DFT results

Compound & System & Functional & Remark & Closest approach of Ru and N atoms across the interface [Å] & Closest approach of Ru and Ta atoms across the interface [Å] \\
\hline
coincidence interface of Ru(0001) with N-terminated WC-type TaN(0001) & matched at 16:13 surface cells, rotated by 13.9°, TaN strained by 2.2% and 2.2% & r2SCAN & an idealized interface & 1.97 & 2.98 \\